Calculated properties

Compound	System	Functional	Remark	Highest harmonic wavenumber of the defect with the host atoms frozen [cm⁻¹]	Bader charge q_Bader of that Cl [e]
Cl_O in low-density a-InGaZnO4 (4.75 g/cm³)	charge +1, as a chloride ion, with Cl bonded to Ga at 2.28 Å, In at 2.55 Å, Zn at 2.72 Å	DFT (r2SCAN)	a learned potential made the glass	276	-0.59